Simulation summary

- KOsAlH6 (P312): MACE-MPA-0 (machine-learned potential) minimum optical phonon frequency ω_min at the Γ point (imaginary modes negative) 50.50 1/cm
- beta-MoSi2 (P6_222, #180): TPSS median optical transition energy 3.012 eV
- BaAl2ZrO6 (I-42m): GGA-PBEsol formation energy from the elements -3.00 eV per atom
- RhAs (P6_3/mmc, #194): rSCAN (remark: doubtful: it includes the strain energy of another functional's geometry) formation energy from the elements -0.44 eV per atom
- theta-Al2O3, [100]–[010] shear strain: +1.12%: DD-r²SCANH computed E_gap 8.45 eV; vs observed: unstrained Al2O3 (θ, C2/m): band gap = 7.4 eV
- Al6N2P3As (P3m1, #156), P = 8 GPa: B3LYP computed Eg (direct) 0.853 eV
- Hf3Pd2Al3 (P-62m, #189): LDA (VWN) computed E_gap 0.00 eV
- Mg2HgZn2Te5 (I-4m2, #119): revTPSS computed Eg (direct) 1.147 eV
- ZrRhGa (P6_3/mmc, #194): HSE (remark: without LO-TO splitting) highest phonon wavenumber at q = 0 (without LO–TO splitting) 243 1/cm
- In5BP4Sb2 (Pm, #6): HSE computed E_gap 0.53 eV
- Al4Te2SeS (R3m, #160): PET-OMAD-S+D3(BJ) (machine-learned potential) (remark: without LO-TO splitting) highest phonon wavenumber at q = 0 (without LO–TO splitting) 448 1/cm
- Ag7Bi3 (C2/m, #12): SevenNet-0 (machine-learned potential) (remark: without LO-TO splitting) highest phonon wavenumber at q = 0 (without LO–TO splitting) 115 1/cm
- NbRu3O8 (C2/m), at 10 GPa: r²SCAN volume per atom 10.5 Å³/atom
- Ag4SnSiS6 (Cm, #8): HISS volume per atom 22.8 Å³/atom
- NaLiNb2Te4 (P-3m1, #164): r²SCAN (remark: without LO-TO splitting) highest phonon wavenumber at q = 0 (without LO–TO splitting) 312 1/cm
- CaZn2O3 (Immm, #71): DSH computed Eg (direct) 4.775 eV
- V2CoGa (Immm, #71), [001]–[010] shear strain: +2.25%: r²SCAN mean density of states in a window of roughly ±0.2 eV centred on EF 0.914 states/eV per atom, Fermi-surface average of vF 2.553 10⁵ m/s, strain energy 1.856 meV atom⁻¹, shear stress τ 2.133 GPa
- Mg4Ta2Pd3Pt3 (P4/mmm, #123): GGA-PBEsol volume per atom 15.6 Å³/atom
- TaMo3Se6Te2 (Cm, #8), uniaxially strained by -1% along [100]: r²SCAN+D3(BJ) volume per atom 21.9 Å³/atom
- Ti2VMoC4 (C2/m): r²SCAN+D3(BJ) mean density of states in a window of roughly ±0.2 eV centred on EF 0.383 states/eV per atom
- Cd3ZnSe4 (P-43m, #215): GGA-PBEsol minimum optical phonon frequency ω_min at the Γ point (imaginary modes negative) 42.70 1/cm, birefringence Δn (ne − no) 0.000
- MgCdZn2O4 (R3m, #160), +2% isotropic strain within the (11-20) plane: r²SCAN out-of-plane strain normal to (11-20) -1.890 %
- PtMo2Se2Te4 (P-6m2, #187): r²SCAN+rVV10 a-axis length 3.557 Å, cell parameter along the c axis 20.84 Å, theoretical density 7.673 g/cm3, average nearest-neighbor distance 2.666 Å, d_min(Te–first shell) 2.726 Å, maximum distance from Te to its first-shell neighbors 2.726 Å
- MgAsP (C222, #21), [001]–[010] shear strain: +2.25%: GGA-PBEsol computed Eg (direct) 0.934 eV
- LiTaRhTl (F-43m, #216): PET-OMat-S+D3(BJ) (machine-learned potential) Hill shear modulus 62.74 GPa, E_Hill 165.9 GPa, elastic stiffness c11 203.6 GPa, elastic stiffness c12 131.9 GPa, elastic stiffness c44 91.21 GPa, Poisson's ratio νH in the Hill approximation 0.323
- RbLi3In4H4 (Pm, #6): HSE computed Eg (direct) 0.667 eV
- CaZn2Si2 (I4/mmm): PET-MAD-S 1.6 (machine-learned potential) volume per atom 17.8 Å³/atom
- Y3Co7Ru2 (R-3m, #166): MACE-MPA-0 (machine-learned potential) volume per atom 15.1 Å³/atom
- CsAuTe (Cmcm, #63): GGA-PBEsol directionally averaged hole effective mass (harmonic mean) 0.594 mₑ
- BaZnCd6 (P4/mmm, #123), +2% isotropic strain within the (110) plane: r²SCAN volume per atom 26.1 Å³/atom
- K2NbCl2Br4 (C2/m, #12), P = 0.5 GPa: GGA-PBEsol volume per atom 28.2 Å³/atom
- C11b Cr2Al: optB88-vdW mean density of states in a window of roughly ±0.2 eV centred on EF 0.854 states/eV per atom, Fermi-surface average of vF 2.759 10⁵ m/s